{"formula": "CdS4Y2 thiospinel", "xc": "r²SCAN+rVV10", "ΔHf [eV per atom]": -1.95}
{"formula": "BaHg2InTe4", "sg": "P222", "xc": "r²SCAN", "V/N [Å³ per atom]": 35.4}
{"formula": "arsenopyrite-type AsFeTe", "xc": "r²SCAN", "largest local moment [μB]": 0.97, "Js [T]": 0.00, "energy by which FM order is favored over the best competing order [meV per magnetic atom]": -33}
{"formula": "Li2Nb2CN2", "sg": "P63mc", "xc": "r²SCAN", "ΔHf [eV per atom]": -0.91}